Simulation summary

According to TASK, Ga2 Ge2 S1 Te1 (P2/m) has a harmonic average of the effective mass of holes over crystal directions of 0.249 m_e. According to LDA, O4 Sb1 V1 (I4$_{1}$/a) has a harmonic average of the effective mass of holes over crystal directions of 0.843 m_e. At the r²SCAN level, Ba1 Ca4 P4 Sr1 (C2/m) (remark: doubtful) shows a harmonic average of the effective mass of holes over crystal directions of 0.877 m_e. At the r²SCAN level, As1 B5 P2 Sb2 (Imm2) shows a harmonic average of the effective mass of holes over crystal directions of 0.228 m_e. According to r²SCAN, In2 N4 Sc1 Y1 (P4mm) (remark: doubtful) has a harmonic average of the effective mass of holes over crystal directions of 0.752 m_e. According to TM, RbPtO6I (P312) (remark: doubtful) has a harmonic average of the effective mass of holes over crystal directions of 6.027 m_e. At the vdW-DF level, CaTiIrGa (F-43m) (remark: doubtful) shows a harmonic average of the effective mass of holes over crystal directions of 1.018 m_e. At the SCAN+rVV10 level, Bi1 Cs4 O5 Sb1 (Cm) (remark: doubtful) shows a harmonic average of the effective mass of holes over crystal directions of 2.988 m_e. According to rev-vdW-DF2, Sn2S3Se (Cm) (remark: doubtful) has a harmonic average of the effective mass of holes over crystal directions of 0.879 m_e. At the TASK level, Fr2NaAgS2 (C2/m) shows a harmonic average of the effective mass of holes over crystal directions of 1.548 m_e. According to r²SCAN+D3(BJ), a two-dimensional crystal of aluminum thiophosphate (AlPS$_{4}$) (C2/m) (number of layers: 2) has a harmonic average of the effective mass of holes over crystal directions of 1.054 m_e. According to GGA-PBEsol, Be2GeSiAs4 (I-4) has a harmonic average of the effective mass of holes over crystal directions of 0.196 m_e, an isotropic shear modulus μ (Hill approximation) of 55.18 GPa, an E$_{VRH}$ of 134.2 GPa, a C$_{11}$ of 132.4 GPa, a C$_{12}$ of 52.62 GPa and a C$_{13}$ of 51.34 GPa. At the r²SCAN+D3(BJ) level, magnesium molybdate (MgMoO$_{4}$) (C2/c) (remark: doubtful) shows a harmonic average of the effective mass of holes over crystal directions of 1.460 m_e. According to MS2, Al1 Ga2 In1 P2 Sb2 (P1) has a harmonic average of the effective mass of holes over crystal directions of 0.205 m_e. According to TPSS, Ba2 H2 Se1 (P-3m1) has a harmonic average of the effective mass of holes over crystal directions of 0.702 m_e. According to TASK, a sheet of Sb2SSe2 (R3m) (1 layer) has a harmonic average of the effective mass of holes over crystal directions of 0.411 m_e. At the TASK level, C4 Ca1 Cd1 N4 S4 (C2) (remark: doubtful) shows a harmonic average of the effective mass of holes over crystal directions of 5.381 m_e. At the EV93 level, a two-dimensional crystal of Ba1 F1 Sb1 Se2 (P2$_{1}$/c) (1-layer slab) (remark: doubtful) shows a harmonic average of the effective mass of holes over crystal directions of 0.963 m_e. At the rMS-RPBEl level, Cd1 Li2 Si1 Te4 (I-42m) shows a harmonic average of the effective mass of holes over crystal directions of 1.047 m_e. At the GGA-PBEsol level, SrCaMgAsSb (Cmc21) shows a harmonic average of the effective mass of holes over crystal directions of 1.490 m_e, an isotropic shear modulus μ (Hill approximation) of 24.70 GPa, an E$_{VRH}$ of 61.47 GPa, a Poisson's ratio (Hill) of 0.244 and an aggregate compressional wave velocity V$_{P}$ of 4.252 km s⁻¹. According to r²SCAN, SrLaCuSe3 (P21/m) (remark: doubtful) has a harmonic average of the effective mass of holes over crystal directions of 1.195 m_e. According to r²SCAN, In1 La1 Se3 Zn1 (P2$_{1}$/m) has a harmonic average of the effective mass of holes over crystal directions of 0.478 m_e, an isotropic shear modulus μ (Hill approximation) of 14.91 GPa, an E$_{VRH}$ of 36.73 GPa, a Poisson's ratio (Hill) of 0.232, an aggregate compressional wave velocity V$_{P}$ of 2.916 km s⁻¹ and a polycrystalline transverse sound velocity of 1.723 km s⁻¹. According to LAK, NaSrBi (P-62m) has a harmonic average of the effective mass of holes over crystal directions of 0.150 m_e. At the SG4 level, O5 Si1 Sn1 Zn1 (C2/c) (remark: doubtful) shows a harmonic average of the effective mass of holes over crystal directions of 1.410 m_e. According to BEEF-vdW, Al5 Ga1 P6 Si6 (Cm) has a harmonic average of the effective mass of holes over crystal directions of 0.322 m_e and a ΔE$_{mix}$ vs. R3m AlSiP and R3m GaSiP of -2.698 meV atom⁻¹. According to r²SCAN, Pb4 Se1 Sn1 Te4 (I4mm) has a harmonic average of the effective mass of holes over crystal directions of 0.185 m_e. At the HSE level, F3 Li2 Mo1 Na1 O3 (R3) (remark: doubtful) shows a harmonic average of the effective mass of holes over crystal directions of 4.353 m_e. According to rev-vdW-DF2, Bi2 Cs3 K2 Li1 (R-3m) (remark: doubtful) has a harmonic average of the effective mass of holes over crystal directions of 1.349 m_e. According to GGA-PBEsol, orthorhombic AgCNS has a harmonic average of the effective mass of holes over crystal directions of 0.772 m_e. At the r²SCAN level, O4 Ra2 Zr1 (I4/mmm) shows a harmonic average of the effective mass of holes over crystal directions of 1.303 m_e. At the r²SCAN level, Bi4 Cu4 Hf2 O8 S1 Se3 (Amm2) (remark: doubtful) shows a harmonic average of the effective mass of holes over crystal directions of 0.745 m_e. According to optB88-vdW, Bi1 Cs1 Li1 Tl1 (R3m) has a harmonic average of the effective mass of holes over crystal directions of 0.361 m_e.